Calculated properties

When the band of the C-H stretch of CH bonded to C and Si (2 modes per cell) at the reacting site after the step C2H2(g) → C2H2* (at the two atoms of one dimer (bare Si and bare Si)) on otherwise H-covered 3C-SiC(001)-2×1 (in-plane cell area of 1.5 nm²) is calculated with r2SCAN+rVV10 (remark: the product may have lower forms), the mean bond length ⟨r⟩ of the stretching bonds is 1.092 Å and the interatomic force constant along the bond axis, from the Cartesian Hessian is 30.9 eV/Å².
When LaIrGe3 in I4mm (relaxed using the r2SCAN functional) is calculated with DFT-HSE06, the G/A (ballistic) across (001) is 0.361 ×10¹⁵ S/m², the G/A (ballistic) across (100) is 0.303 ×10¹⁵ S/m², the G/A (ballistic) across (110) is 0.300 ×10¹⁵ S/m², the G/A (ballistic) across (101) is 0.326 ×10¹⁵ S/m² and the G/A (ballistic) across (111) is 0.310 ×10¹⁵ S/m².
We ran DFT-HSE06 on an O vacancy with added 2 H near the interface of amorphous SiO2 on amorphous InGaZnO4 (model 2) (1.2 Å into the amorphous InGaZnO4 from interface 1) (remark: one site in one model; one charge is only metastable; the passivant doesn't stay bonded at the defect; the defect moves or rebonds away from this site; includes a wider rearrangement of the stack; an unsure charge correction; this method missed its lab check) and found that its +4/+3 CTL referenced to the VBM of amorphous InGaZnO4 is 5.18 eV.
We ran PBEsol ΔSCF on r2SCAN+rVV10 geometries on a Cl atom (bonded to Ir of the surface) of reacted TaCl5 (split into Cl4Ta (on Ir and O) and Cl (on Ir)) on Ir(111)-(2×2)-O (θ = 1/4, fcc sites) (adsorbed at a surface density of 0.98 × 10¹⁴ per cm²) (remark: its lab check passed, but had no case like this; other products may be lower) and found that its Cl 2p3/2 core-electron binding energy (CEBE) from E_F on a scale anchored to one measured line is 196.97 eV.
When an S atom (bonded to 2 O, and to Cu of the surface) of intact adsorbed SO2 on bare (111)-oriented copper surface (adsorbed at a surface density of 1.14 × 10¹⁴ per cm²) is calculated with PBEsol ΔSCF on r2SCAN+rVV10 geometries, the S 2p3/2 core-electron binding energy (CEBE) from E_F on a scale anchored to one measured line is 164.04 eV.
We ran r2SCAN molecular dynamics on a recoiling N atom in AlN in P63mc (wurtzite structure, bonded to 4 Al, 192-atom cell at 0 K, kicked about 3° off [0001], 69° from pointing at a bonded neighbour, on a line that passes 0.2 Å from the Al atom 3.1 Å ahead) and found that its peak kinetic energy of any non-PKA atom (35.7 eV recoil) is 14.1 eV, its peak kinetic energy of any non-PKA atom (42.8 eV recoil) is 19.3 eV, its peak kinetic energy of any non-PKA atom (51.4 eV recoil) is 25.2 eV, its peak kinetic energy of any non-PKA atom (61.6 eV recoil) is 32.6 eV, its peak kinetic energy of any non-PKA atom (67.5 eV recoil) is 36.7 eV and its peak kinetic energy of any non-PKA atom (74 eV recoil) is 41.6 eV.
We ran B2GP-PLYP-D3(BJ)//ωB97X-D3(BJ) on the gas-phase dissociative electron attachment e⁻ + B(NMe2)2 → B(NMe2) + NMe2⁻ (remark: not checked against measurements) and found that its thermodynamic threshold (T = 0 K) is 2.87 eV.
When gas-phase elimination of atomic fluorine from CHF2CF2CH2F⁺ yielding CHF2CFCH2F⁺ (parent molecule: 1,1,2,2,3-pentafluoropropane) is calculated with ωB97M-V//ωB97X-D3(BJ) (remark: not checked against measurements), the dissociation energy at 0 K is 2.45 eV.
When Hf0.5Zr0.5O2 (Pca2₁) doped with Ti at 9.38% of the cation sublattice (zero stress, one Zr15Hf14Ti3O64 special quasirandom structure (SQS)) is calculated with HSE06 on r2SCAN+rVV10 geometries (remark: not checked against measurements), the theoretical band-gap energy (counting any defect levels) is 4.70 eV.
When the band of the bend of OH bonded to two Zr (the higher in wavenumber of 2 such; 3 modes per cell) on hydroxylated (-111) face of monoclinic-phase ZrO2 with singly coordinated OH at 2.3 nm⁻², bridging OH at 2.3 nm⁻² and molecular H2O at 2.3 nm⁻² (in-plane cell area of 1.3 nm²) is calculated with rev-vdW-DF2 (remark: not checked against measurements), the out-of-plane IR intensity per cell is 9.2 km/mol.
When solid Cu(thd)2 (2 formula units per primitive cell of the P21/c molecular crystal) is calculated with PBE0-D4//rev-vdW-DF2 (remark: the same calculation in rev-vdW-DF2 missed its lab check on differences between like compounds), the energy of sublimation in the static-lattice approximation is 127.7 kJ/mol, the heat of sublimation at 298 K is 124.4 kJ/mol and the D4 dispersion contribution to the static sublimation energy is 144.4 kJ/mol.
We ran DFT-HSE06 on Cu on Si's site in zinc-blende SiGe in F-43m (an ordered alloy, charge 0, spin 1/2, about Cs symmetry, nucleus: Ge with 1 Cu at 2.39 Å and 3 Si at 2.39 to 2.40 Å, with the most spin) (remark: not the lowest state that a search found; not HSE06's ground state; probably depends on the cell's size; a mean over unlike nuclei or directions; sensitive to the k-mesh; rough, as it's sensitive to the k-mesh; the isotropic part lacks core polarization) and found that its ⁷³Ge A-tensor principal component with the smallest absolute value is -49.5 MHz, its ⁷³Ge hyperfine principal value A_2 (ordered by magnitude) is -49.9 MHz and its ⁷³Ge A-tensor eigenvalue of largest magnitude is -88.0 MHz.
We ran r2SCAN+rVV10 on the band of the antisymmetric Si-Cl stretch of Cl bonded to Si (one mode per cell) at the reacting site after the step SiH2Cl2(g) → SiHCl2* + H* (at two neighbouring top atoms (bare Si and bare Si)) on otherwise H-terminated Si(111) (in-plane cell area of 1.2 nm²) (remark: not checked against measurements; this method's intensities are noisy on Si and Ge, and weak ones by twofold or more; the product may have lower forms) and found that its out-of-plane IR intensity per cell is 0.0 km/mol.
When interstitial Cr (Cr_i) in corundum-type gallium oxide is calculated with DFT-r2SCAN (remark: a lower state may be missing), the unpaired-electron count n_unp at a net charge of +6 is 0.0, the unpaired-electron count n_unp at a net charge of +5 is 1, the unpaired-electron count n_unp at a net charge of +4 is 2, the unpaired-electron count n_unp at a net charge of +3 is 3, the unpaired-electron count n_unp at a net charge of +2 is 2 and the local magnetic moment on the Cr atom in charge state +5, within its PAW sphere is 1.07 Bohr magnetons.
When Mg on Hf's site (3.2 Å into the monoclinic HfO2(010) from the electrode's outer plane; nearest its centre are Mg at 0.0 Å, O at 2.0 Å and O at 2.0 Å) in a stack of monoclinic HfO2(010) between TiN(001) electrodes with 3.7 more O per nm² is calculated with PBEsol on r2SCAN geometries (remark: atoms' shifts narrowly missed their lab check; one small model of the interface), the defect-induced O 1s core-level binding-energy shift without final-state effects, for an individual atom 3.5 Å from the defect centre is 0.02 eV, the defect-induced Ti 2p core-level binding-energy shift without final-state effects, for an individual atom 3.5 Å from the defect centre is 0.12 eV, the defect-induced O 1s core-level binding-energy shift without final-state effects, for an individual atom 3.6 Å from the defect centre is -0.17 eV and the defect-induced Hf 4f core-level binding-energy shift without final-state effects, for an individual atom 3.6 Å from the defect centre is -0.03 eV.
We ran HISS on a Ga dangling bond (backed by three N) near the interface of Al2O3 on Al0.25Ga0.75N(0001) (0.9 Å into the Al0.25Ga0.75N from interface 1, the Ga face, (0001), of Al0.25Ga0.75N against Al2O3, total charge 0, reaction: Ga• + HF → Ga-F + H) (remark: one path at one site in one model; the released atom ends up bonded, not free; not checked against measurements) and found that its E_TS − E_FS is 0.70 eV.
When an isolated pair of neutral Sc and Au atoms (lowest electronic state found) is calculated with scalar-relativistic r2SCAN, the ΔE from the lowest to the next-lowest electronic configuration found at R = 1.2 Å is 0.80 eV, the ΔE from the lowest to the next-lowest electronic configuration found at R = 1.3 Å is 0.36 eV, the ΔE from the lowest to the next-lowest electronic configuration found at R = 1.4 Å is 0.04 eV, the ΔE from the lowest to the next-lowest electronic configuration found at R = 1.5 Å is 0.26 eV, the ΔE from the lowest to the next-lowest electronic configuration found at R = 1.6 Å is 0.02 eV and the ΔE from the lowest to the next-lowest electronic configuration found at R = 1.8 Å is 0.03 eV.
When the gas-phase reaction Co(hfac)2 → Co(hfac) + hfac (hfac: hexafluoroacetylacetonato) is calculated with PBE0-D3(BJ) (remark: not checked against measurements), the enthalpy of bond dissociation at 298 K is 451.9 kJ/mol and the entropy of reaction at 298 K and 1 bar is 218 J/(mol K).
When Fe on the Hf site (FeHf) in monoclinic hafnium oxide in P21/c (charge 0, spin 2, about C1 symmetry, nucleus: O with 1 Fe at 2.02 Å and 2 Hf at 2.06 to 2.12 Å, 2.02 Å from the atom with the most spin) is calculated with DFT-HSE06 (remark: the ground state is unsure), the a_iso(¹⁷O) is -19.5 MHz, the anisotropic ¹⁷O hyperfine coupling constant b (A∥ = a + 2b) is -4.04 MHz, the quadrupolar coupling constant χ of oxygen-17 is -2.69 MHz, the asymmetry parameter η is 0.36, the Voronoi spin population of the atom is 0.161 electrons and the atomic s spin population ρ_s (PAW sphere) is 0.010 electrons.
We ran a collision-limit estimate on CCSD(T)//PBE0-D3(BJ) on the gas-phase reaction TeH(NHtBu) → TeH + NHtBu (remark: not checked against measurements; spin-orbit coupling is treated only roughly) and found that its upper bound on log10(k∞/s⁻¹) at 200 °C is -3.5, its upper bound on log10(k∞/s⁻¹) at 300 °C is 0.2 and its upper bound on log10(k∞/s⁻¹) at 400 °C is 2.8.
We ran r2SCAN+rVV10 on zb-GaN:Mg,Ti with Mg on 4.17% and Ti on 4.17% of cation sites (zero stress, one Ga44Mg2Ti2N48 special quasirandom structure (SQS)) (remark: not checked against measurements) and found that its energy relative to the wurtzite-type (B4) structure is 25.0 meV per formula unit.
When SiHOH(ads) → OH(ads) + SiH(ads) on Ru(10-15) is calculated with rev-vdW-DF2 (remark: not checked against measurements), the ΔE_rxn (species adsorbed separately) is -0.74 eV.
We ran RPBE//rev-vdW-DF2 on Mo(N(CH3)2)(NH)* → Mo(NH)* + N(CH3)2* on the Mo/N-terminated β-Mo2N(001) surface and found that its E_a from the adsorbed reactant is 1.85 eV.
When one impact of a neutral 35 eV Ar atom on bare Mo(110) (incident along the normal, on a line that passes 0.87 Å from Mo at the top and 0.84 Å from Mo 2.1 Å below the top, slab at 0 K, depths below the host's highest atom, negative above it) is calculated with r2SCAN molecular dynamics (remark: one trajectory, not a mean), the distance between the projectile and the closest atom at time 29.3 fs is 1.65 Å, the distance between the projectile and the closest atom at time 38.1 fs is 1.84 Å, the distance between the projectile and the closest atom at time 59.6 fs is 2.58 Å, the distance between the projectile and the closest atom at time 69 fs is 3.27 Å, the distance between the projectile and the closest atom at time 78.2 fs is 3.76 Å and the distance between the projectile and the closest atom at time 96.6 fs is 4.63 Å.
When sulfur at the coincidence-lattice interface of copper (111) with the nitrogen-terminated (0001) face of WC-type TaN (most stable solute position, Γ = 1/0.66 atoms/nm², 4:3 interface supercell, twisted by 30°, TaN lattice strained -0.6% and -0.6%) is calculated with DFT-r2SCAN (remark: an idealized interface, with no sites tried inside the TaN), the nearest N neighbor distance of the S solute is 1.73 Å, the net Bader charge of the S solute is -0.15 e and the Voronoi volume of the S solute is 10.7 Å^3.
We ran LAK on r2SCAN geometries on an O atom (bonded to 3 Ga at 1.87 to 1.93 Å) in amorphous In-Ga-Zn-O (In:Ga:Zn = 1:4:1) (sample 2, generated by quenching, no defect introduced) (remark: such values missed their lab check; a learned potential made the glass) and found that its ¹⁷O QCC (C_Q) is 4.87 MHz.
We ran DFT-PBEsol on LaGaO3 perovskite (Pnma, cell relaxed at zero pressure, pseudocubic frame with a ≤ b ≤ c) (remark: not checked against measurements) and found that its mean bridging-anion bond angle between neighbouring octahedra is 156.8 deg.
We ran scalar-relativistic r2SCAN on the Li–Ba pair (neutral atoms, isolated) (unrestricted formalism, lowest electronic state obtained) and found that its net number of unpaired spins at a separation of 1.4 Å is 3, its net number of unpaired spins at a separation of 1.5 Å is 3, its net number of unpaired spins at a separation of 1.6 Å is 3, its net number of unpaired spins at a separation of 1.8 Å is 3, its net number of unpaired spins at a separation of 2 Å is 3 and its net number of unpaired spins at a separation of 2.2 Å is 3.
We ran DFT-r2SCAN on am-Ru46W28N26 (nspin = 1, connectivity from covalent radii with 0.45 Å tolerance on their sum) (remark: a learned potential made the glass) and found that its mean N-Ru distance is 2.09 Å, its mean Ru–Ru bond distance is 2.76 Å, its mean N-W distance is 2.08 Å, its mean Ru-W distance is 2.86 Å and its mean W–W bond distance is 3.09 Å.
We ran transition-state theory on HSE06-D3(BJ)//r2SCAN+rVV10 on the reaction N-H* + MoO2Cl2 → N-MoO2Cl* + HCl at a full inhibitor layer of benzotriazole (bound by benzotriazole + NH2* → C6H4N3* + NH3; 3.4 per nm²), less one molecule per cell, on amorphous Si3N4 with 4.3 NH2 and 4.3 NH per nm² (1.16 nm² cell, gas at 10 Pa) (remark: not checked against measurements; its edge-sharing tetrahedra may be unusually reactive; one patch of a glass that a learned potential made; the slab has a lower form; with estimated vibrations) and found that its base-10 logarithm of the per-site net rate in s⁻¹ at 250 °C, assuming no competing reactions is -2.5, its base-10 logarithm of the per-site net rate in s⁻¹ at 400 °C, assuming no competing reactions is -2.0 and its base-10 logarithm of the per-site net rate in s⁻¹ at 550 °C, assuming no competing reactions is -1.6.
When interstitial O in amorphous In-Ga-Zn oxide (In:Ga:Zn = 5:1:3) (at a site where it rests at charge 0 as a peroxide ion, with O bonded to Ga at 1.92 Å, In at 2.46 Å, In at 2.61 Å, and O bonded to Zn at 2.11 Å, In at 2.15 Å) is calculated with HSE06 (relaxed in HSE06) (remark: a learned potential made the glass; not checked against measurements, and a related check on crystals missed; one site in one model), the E_CBM - E(0/-) is 0.59 eV, the E_CBM - E(-/2-) is 0.99 eV, the E(0/2-) - E_VBM is 1.32 eV, the E(0/-) - E_VBM is 1.52 eV and the E(-/2-) - E_VBM is 1.13 eV.
When NO adsorbate on a hydroxylated TiO2(001) anatase surface with a terminal OH coverage of 4.7 per nm² (associative (non-dissociative) adsorption at 0.78 nm⁻²) is calculated with RPBE-D3//r2SCAN+rVV10 (remark: not checked against measurements; the real surface's reconstruction is left out), the adsorption energy, negative when adsorption is favourable is -0.14 eV.